When the (001) face of CaPZn (C2/m, No. 12) (12.5 Å film) is calculated with hybrid DFT (HSE06), the calculated band gap is 1.27 eV.
We ran DFT-PBEsol on Ag4PtZn4 (Cm, No. 8) and found that its formation energy per atom is -0.13 eV atom⁻¹.
When the (010) face of Mn3O6Re (P21/c, No. 14) (5.2 Å film) is calculated with hybrid DFT (HSE06) (remark: not the ground state), the net spin moment is 1.40 μ_B/atom.
We ran DFT-PBEsol on the (100) face of Ag2In5Sr (Immm, No. 71) (11.0 Å film) and found that its near-Fermi-level density of states (DOS, window half-width ≈ 0.2 eV) is 0.492 states/eV per atom.